Compound & System & Theory & Remark & Result \\
\hline
amorphous mixed oxide of indium, gallium and zinc in the atomic proportions 5:1:6 & O atom (neighbours Zn at 1.98 Å (which has 5 O), In at 2.01 Å (4 O), In at 2.04 Å (4 O); 3.12 Å from the defect) at an O vacancy holding one H (charge +1; as H on metal; the missing O was bonded to 2 In and 1 Ga; nearest metals Ga at 1.8 Å, In at 2.5 Å, In at 2.5 Å, Zn at 3.2 Å and In at 3.6 Å) & LAK on r²SCAN geometries & such values missed their lab check; a learned potential made the glass & NQCC C_Q for ¹⁷O 5.98 MHz; electric field gradient asymmetry parameter 0.39 \\
monoclinic zirconia & Cr at the Zr position, charge -1, spin 3/2, about C1 symmetry, nucleus: Zr with 7 O at 2.05 to 2.31 Å, 3.3 Å from the atom with the most spin & DD-PBE0 on HSE06 geometries & - & spin density integrated over the atom's Voronoi cell 0.005 electrons \\
H transfer from adsorbed SiHI to the Mo/Si-terminated tetragonal MoSi$_{2}$(110) surface to give SiI* and H* & - & rev-vdW-DF2 & this method missed its lab check; only an estimate, as no saddle converged; further bonds break past the saddle; the top lies below the separated reactants or products & reaction barrier measured from the adsorbed reactant -0.01 eV \\
cleavage of SiH$_{3}$Cl* into SiH$_{2}$Cl* and H* on the (100) face of Co/Si-terminated CoSi predosed with 3.2 Me-amd per square nanometre & 1.56 nm² cell, Me-amd: N,N'-dimethylacetamidinate & harmonic transition-state theory on optB88-vdW//rev-vdW-DF2 & the same calculation in rev-vdW-DF2 missed its lab check on clean surfaces' barriers; the layer rearranges into a lower form than its reference; the layer has a lower arrangement that the search missed; the surface itself rearranges; the layer rearranges into a higher form than its reference, and a lower one may exist & log10 k$_{b}$ (s⁻¹ per site, unit coverages) at 300 °C 6.9 \\